First-principles data

an O vacancy near the interface of amorphous HfO2 on amorphous SiO2 (model 2), 5.3 Å into the amorphous SiO2 from interface 1, total charge 0, reaction: Si-Si + HF → Si-F + H-Si by r²SCAN (remark: one path at one site in one model; not checked against measurements) -> relative energy of the initial state (zero: separated neutral site and HF gas molecule) -0.35 eV, saddle-point energy relative to the neutral site and HF at infinite separation 0.86 eV, energy of the reaction-path end point relative to the neutral site and HF at infinite separation -2.50 eV
ordinary C-O bond near the interface of SiO2 with 4H-SiC(1-100), 0.4 Å into the amorphous SiO2 from interface 1, total charge 0, reaction: C-O + HF → C-F + H-O by r²SCAN+rVV10 (remark: one path at one site in one model; may include a change elsewhere in the stack; not checked against measurements) -> relative energy of the initial state (zero: separated neutral site and HF gas molecule) -0.41 eV, saddle-point energy relative to the neutral site and HF at infinite separation 1.46 eV, energy of the reaction-path end point relative to the neutral site and HF at infinite separation 0.71 eV